Computed values

| Compound | Space group | Case | expt. | Method | Remark | Result |
|---|---|---|---|---|---|---|
| Ti3Nb3Ge4 | C2 | Si substituting for Ge (site 1 of 3), 1 in 12 | - | PBEsol | - | average DOS within approximately ±0.4 eV of the Fermi level 0.447 states/eV per atom |
| zinc-blende BeSe | F-43m | iodine at the selenium position, 1 in 27 | undoped BeSe (F-43m): band gap = 4.2 eV | HSE06 | - | calculated width of the largest electronic gap close to E<sub>F</sub> 3.428 eV; calculated gap between the highest occupied and lowest unoccupied levels 0.000 eV |
| Hf4SiN3 | P63/mmc | C substituting for N (site 1 of 2), 1 in 18 | - | r2SCAN | - | a 3.206 Å; unit cell dimension c 23.75 Å; mean dopant-site bond length (CN = 6) 2.259 Å; relative variation of the volume per atom 0.249 % |
| Co5Cu | Pmn21 | Fe substituting for Co (next to 10 Co and 2 Cu), 5% Fe | - | r2SCAN | - | average DOS within approximately ±0.4 eV of the Fermi level 0.724 states/eV per atom; spin polarization around the Fermi energy -63.64 %; total magnetic moment per cell 36.23 μB; largest local magnetic moment (spin contribution) 2.883 μB |
| Ga<sub>3</sub>AlN<sub>3</sub>P | R3m | - | - | LDA | - | calculated width of the largest electronic gap close to E<sub>F</sub> 0.264 eV; calculated gap between the highest occupied and lowest unoccupied levels 0.264 eV |
| SrMg2ScAu4 | R-3m | - | - | mBEEF | - | average DOS within approximately ±0.4 eV of the Fermi level 0.518 states/eV per atom |
| Pt<sub>5</sub>Cu<sub>4</sub> intermetallic | P1 | neutral vacant platinum site (site 5 of 5), 36-atom cell, Pt-rich | - | PBEsol | - | formation energy E<sub>f</sub> 1.61 eV |
| BaLaGeSn | Amm2 | - | - | HSE03 | - | calculated band gap 0.00 eV |
| K2PbCr2O8 | R-3m | neutral O vacancy (site 1 of 2), 26-atom cell | - | r2SCAN | - | average outward breathing displacement of the defect's nearest neighbours 0.425 Å; maximum displacement of a host atom from its unrelaxed position 0.425 Å |
| AgBC<sub>4</sub>N<sub>4</sub> | P-43m | gallium at the nitrogen position, 1 in 16 | - | PBEsol+D3(BJ) | - | calculated gap between the highest occupied and lowest unoccupied levels 1.645 eV |
| Rh<sub>3</sub>In intermetallic | I4/mmm | (100) slab, 7.9 Å film | - | HISS | doubtful: it includes the strain energy of another functional's geometry | γ<sub>surf</sub> 2.14 J/m2 |
| rubidium strontium tin sulfide Rb<sub>2</sub>SrSn<sub>2</sub>S<sub>4</sub> | C2/m | - | - | r2SCAN | - | formation energy per atom -1.26 eV/atom |
| Cu<sub>2</sub>LaSbO<sub>2</sub>SSe | Imm2 | - | - | vdW-DF-cx | - | m<sub>e</sub>* 0.40 m₀ |
| Tl2CSe3 | C2/c | - | - | PET-OMat-S (machine-learned potential) | doubtful: it relaxed to a cell whose proportions differ from the given one's by over 8% | atomic volume 31.2 Å3/atom |
| Hf3Ti3GeSi2 | P-62m | (10-10) surface, 18.1 Å film | - | vdW-DF2 | - | average DOS within approximately ±0.2 eV of the Fermi level 0.821 states/eV per atom |
| zinc aluminum tin nitride ZnAl<sub>6</sub>SnN<sub>8</sub> | P-42m | gallium at the aluminum position (site 3 of 3), 1 in 12 | - | r2SCAN | - | a 4.497 Å; unit cell dimension c 8.868 Å; mean dopant-site bond length (CN = 4) 1.957 Å; relative variation of the volume per atom 0.552 % |
| TaW<sub>2</sub>Mo intermetallic | Imm2 | (010) slab, 4.5 Å film | - | HSE06 | - | work function Φ 4.62 eV |
| Rh5NiIn6 | P2/m | (001) surface, 6.8 Å film | - | PET-OMat-S (machine-learned potential) | - | γ<sub>surf</sub> 0.95 J/m2 |
| Ge<sub>2</sub>As<sub>2</sub>Te<sub>5</sub> | P-3m1 | antimony at the arsenic position, 1 in 8 | - | PET-OMAD-S (machine-learned potential) | doubtful: it includes the strain energy of another functional's geometry | energy of substitution -0.17 eV |
| Ti<sub>2</sub>TaRu<sub>6</sub>Al<sub>3</sub> intermetallic | P-3m1 | - | - | PET-OMat-S (machine-learned potential) | - | lowest zone-center optical phonon frequency (negative if imaginary) 86.92 1/cm |
| indium tin selenide InSnSe<sub>3</sub> | - | sheet | - | r²SCAN-L | - | E<sub>vac</sub> − E<sub>CBM</sub> 4.69 eV |
| Nb5Ni4P4 | P-1 | - | - | r2SCAN | - | average DOS within approximately ±0.4 eV of the Fermi level 0.458 states/eV per atom |
| chalcopyrite CuBSe<sub>2</sub> | - | bismuth at the selenium position, 5% Bi | - | r2SCAN | - | a 5.320 Å; unit cell dimension c 9.736 Å; mean dopant-site bond length (CN = 2) 2.333 Å; relative variation of the volume per atom 1.931 % |
| Ni5In3 | Cmmm | - | - | PBEsol+DMFT | - | largest paramagnetic-state d-shell local moment at long times 0.120 μB; maximum instantaneous local moment of a d shell 0.997 μB; quasiparticle mass enhancement 1/Z 1.481 |